First-principles data

clean (110) surface of tungsten, Ru atom (bonded to 7 C, and to 3 W of the surface) of intact adsorbed (2,4-dimethylpentadienyl)(ethylcyclopentadienyl)ruthenium, coverage 0.88 per nm²
functional: RPBE ΔSCF on r²SCAN+rVV10 geometries
remark: not checked against measurements; partly dissociated, with a bond stretched by over 18%; less sure for a transition metal in a compound
core-level Ru 3d5/2 binding-energy shift (relative to Ru bonded to 10 C in gaseous Ru(EtCp)(dmpd), after adding the adsorbate-free surface's work function): -0.89 eV